Computed values

CsCl-type CsBr [Pm-3m, #221], (110)-plane biaxial strain: +1.2% by PET-OMAD-S (machine-learned potential) -> lowest optical-branch frequency at the BZ center (negative for an imaginary mode) 59.09 1/cm
alpha-PbO2-type TiO2, -1.5% [001] uniaxial strain, lateral dimensions fixed by rigid-ion Morse (force field) -> lowest optical-branch frequency at the BZ center (negative for an imaginary mode) 224.9 1/cm
TaNbP2 [Imm2, #44], (010)-plane biaxial strain: +1.2% by GGA-PBE -> lowest optical-branch frequency at the BZ center (negative for an imaginary mode) 154.2 1/cm
TaSiC2 [P6_3mc, #186] by GGA-PBE -> lowest optical-branch frequency at the BZ center (negative for an imaginary mode) 56.37 1/cm
WMoS2Se2 [P-6m2, #187], (0001)-plane biaxial strain: -1.5% by PBE+D3(BJ) -> lowest optical-branch frequency at the BZ center (negative for an imaginary mode) 34.23 1/cm
LaYO3 [P3m1, #156], uniaxial [0001] strain of -0.75% by PET-OMAD-S+D3(BJ) (machine-learned potential) -> lowest optical-branch frequency at the BZ center (negative for an imaginary mode) 144.8 1/cm
TiSnS2Se2 [Cm, #8] by PET-OMat-S (machine-learned potential) -> lowest optical-branch frequency at the BZ center (negative for an imaginary mode) 33.47 1/cm
ZrO2 [P4_2/nmc, #137], (001)-plane biaxial strain: +2.4% by GGA-PBE -> lowest optical-branch frequency at the BZ center (negative for an imaginary mode) -45.42 1/cm, average electronic part of the relative permittivity 5.546, polarization-averaged long-wavelength refractive index 2.355, birefringence (ne − no) -0.218; vs experiment: ZrO2 (tetragonal, P42/nmc): refractive index 2.05 (film, visible region, approximate); unstrained ZrO2 (baddeleyite, P21/c): size of the birefringence 0.07 (single crystal, at 589 nm); unstrained ZrO2 (tetragonal, P42/nmc): electronic permittivity 4.9 (orientation average)
TiMo [Cmmm, #65] by GGA-PBEsol -> lowest optical-branch frequency at the BZ center (negative for an imaginary mode) 175.4 1/cm
GeSi3 [P-4m2, #115], (100)-plane biaxial strain: +1.2% by PET-OMAD-S (machine-learned potential) -> lowest optical-branch frequency at the BZ center (negative for an imaginary mode) 119.0 1/cm
SnPbSi6 [R3m, #160], cell parameters taken from SnGeSi6 by PET-OMat-S (machine-learned potential) -> lowest optical-branch frequency at the BZ center (negative for an imaginary mode) 31.02 1/cm
TiHfSi [P6_3/mmc, #194] by PET-OMAD-S (machine-learned potential) -> lowest optical-branch frequency at the BZ center (negative for an imaginary mode) 108.0 1/cm